Within PET-OMAD-S (machine-learned potential), Cu12Al3Ag (space group C2/m) (remark: doubtful) is found to have an energy of mixing from Cu3Al and Cu3Ag in the Immm structure of 3.946 meV/atom.